Computed values

crystal, space group, method, bulk elastic modulus [GPa]
BiScCl6, R-3, PET-OMat-S+D3(BJ) (machine-learned potential), 27
RbSrSb, P6_3/mmc, DFT-LDA, 31
ordered Cs2AgP0.5As0.5, Amm2, PET-MAD-S 1.6 (machine-learned potential), 18
Ni5Ag3, Cmmm, SevenNet-0 (machine-learned potential), 152